Simulation summary

compound, space group, functional, result
LiBa2GeH, #11, r2SCAN+rVV10, abs(CQ) for Ge 6.45 MHz; frequency of the uppermost Ge NQR line 1.07 MHz; EFG tensor eigenvalue Vzz for H 0.105 ×10²¹ V/m²; EFG asymmetry parameter η at the H site 0.48; abs(CQ) for H 0.0072 MHz; frequency of the uppermost H NQR line 0.0063 MHz
C7H7BrN2S, P-1, r2SCAN+rVV10, abs(CQ) for Br 547 MHz; frequency of the uppermost Br NQR line 274 MHz
BaPt2Zn, R-3m, DFT (r2SCAN), abs(CQ) for Zn 28.3 MHz; frequency of the uppermost Zn NQR line 8.50 MHz
C16H24N2NiO14S2, P-1, r2SCAN+rVV10, abs(CQ) for Ni 9.42 MHz; frequency of the uppermost Ni NQR line 4.88 MHz; EFG tensor eigenvalue Vzz for S -20.4 ×10²¹ V/m²; EFG asymmetry parameter η at the S site 0.89; abs(CQ) for S 34.3 MHz; frequency of the uppermost S NQR line 19.3 MHz
Ni2ZnAl2, #164, DFT (r2SCAN), abs(CQ) for Zn 22.3 MHz; frequency of the uppermost Zn NQR line 6.68 MHz; EFG tensor eigenvalue Vzz for Al -2.70 ×10²¹ V/m²; EFG asymmetry parameter η at the Al site 0.00; abs(CQ) for Al 9.58 MHz; frequency of the uppermost Al NQR line 2.87 MHz
Zn2ZrF8, #12, DFT (r2SCAN), abs(CQ) for Zr 37.6 MHz; frequency of the uppermost Zr NQR line 11.3 MHz
IrInGe, #129, DFT (r2SCAN), abs(CQ) for Ge 10.4 MHz; frequency of the uppermost Ge NQR line 1.74 MHz
BaNi12B6, #166, DFT (r2SCAN), abs(CQ) for B 0.668 MHz; frequency of the uppermost B NQR line 0.335 MHz
BiIn2GaS6, P21/m, r2SCAN+rVV10, abs(CQ) for Ga 15.1 MHz; frequency of the uppermost Ga NQR line 8.18 MHz
Hf2Zr8Ti, #12, DFT (r2SCAN), abs(CQ) for Ti 15.0 MHz; frequency of the uppermost Ti NQR line 3.20 MHz
Mg3ZnIn, #12, DFT (r2SCAN), abs(CQ) for In 102 MHz; frequency of the uppermost In NQR line 16.9 MHz
Ca2Pt4AlGe3, #115, DFT (r2SCAN), abs(CQ) for Al 5.06 MHz; frequency of the uppermost Al NQR line 1.52 MHz